## ordered Sn₀.₂Si₀.₈C (space group R3m, No. 160), neutral Liᵢ, 30-atom cell
HSE06 results
remark: doubtful
theoretical widest gap near the Fermi level: 0.940 eV
net spin moment of the cell: 1 μB